{"formula": "H-passivated Si(100)-2×1 (one H on every dimer atom) after H-to-Cl exchange at an areal density of 0.8 nm⁻²", "case": "recoil ejection of SiCl from the surface, surface-normal impulse toward the vacuum on all of SiCl, linked to the slab by 3 Si–Si bonds, its Si located 1.94 Å below the uppermost atom, 1.18 nm² cell at 0 K", "xc": "r2SCAN+rVV10 on r2SCAN geometries", "remark": "the same calculation in r2SCAN missed its lab check on differences between elements' cohesive energies", "frozen-atom removal energy (to take neutral SiCl far away with every atom frozen) [eV]": 6.63}